When CsSrBr2Cl [Pm] is calculated with GGA-PBEsol, the mean distance from Cl to its 2 nearest neighbours is 2.805 Å and the mean distance from Br to its 2 nearest neighbours is 2.974 Å. When Be2Br3Cl [Cm] is calculated with r2SCAN+D3(BJ), the mean distance from Cl to its 2 nearest neighbours is 2.025 Å and the mean distance from Br to its 2 nearest neighbours is 2.189 Å. We ran GGA-PBE on Cs2Pb2Cl5F [Amm2] and found that its mean distance from Cl to its 2 nearest neighbours is 2.908 Å. We ran r²SCAN on Cs2Pb2Br3Cl3 [Fmmm] and found that its mean distance from Cl to its 2 nearest neighbours is 2.833 Å. We ran GGA-PBE on Cd2P3Cl [C2/c] and found that its mean distance from Cl to its 2 nearest neighbours is 2.725 Å.